Computed values

Mg3Au2Zn (Cmmm, orthorhombic), [010] axis strained by -3%, remaining dimensions unchanged by PBEsol => ΔE vs. the undeformed cell 7.359 meV per atom, tension-positive uniaxial stress -4.543 GPa
Mn2AlZn (P4/mmm, tetragonal) by HISS => magnetization M 2.01 μB/atom
C8H21NO4S (P-1, triclinic) by HISS+SOC => calculated lowest direct band-gap energy E_dir 8.681 eV
AgZnBi (C2/m, monoclinic), (010) biaxial strain, ε = -1.2% by r2SCAN => maximum first-shell bond length around bismuth 3.751 angstrom, strain along the (010) plane normal 1.002 %